Q: What does r2SCAN give for a neutral Ga vacancy (site 5 of 6) in orthorhombic Ga6AlP4As3 in Imm2, No. 44 (supercell size: 28 atoms, reference: pure elements)?
A: The formation energy is 4.31 eV.

Q: What does PBEsol give for a neutral Mn vacancy in tetragonal MgMnSi in P4/nmm, No. 129 (supercell size: 24 atoms, reference: pure elements)?
A: The formation energy is 1.77 eV.

Q: What does PBEsol give for a neutral F vacancy (site 2 of 3) in triclinic MgAuF5 in P-1, No. 2 (supercell size: 28 atoms, reference: pure elements)?
A: The formation energy is 3.06 eV.

Task: estimate the HSE06 result for a neutral In vacancy (site 3 of 6) in monoclinic In6GaP5As2 in Cm, No. 8 (supercell size: 42 atoms, reference: pure elements) (remark: doubtful: it includes the strain energy of another functional's geometry).
Answer: formation energy 3.96 eV

Task: estimate the PBEsol result for a neutral Pt antisite on the Au site in tetragonal Pt4PdAu in P4/mmm, No. 123 (supercell size: 24 atoms, reference: pure elements).
Answer: formation energy -0.04 eV

Q: What does HSE06 give for a neutral Pd vacancy in trigonal ScPdSi in P31m, No. 157 (supercell size: 27 atoms, reference: pure elements) (remark: doubtful: it includes the strain energy of another functional's geometry)?
A: The formation energy is 3.04 eV.

Q: What does HSE06 give for a neutral Ge-on-Mn antisite in Mn2GeS4 in Fd-3m (28-atom cell, from the pure elements) (remark: doubtful: it includes the strain energy of another functional's geometry)?
A: The formation energy is 2.27 eV.

Task: estimate the r2SCAN result for a neutral P vacancy (site 1 of 2) in triclinic Cd2P2O7 in P-1, No. 2 (supercell size: 44 atoms, reference: pure elements).
Answer: formation energy 11.42 eV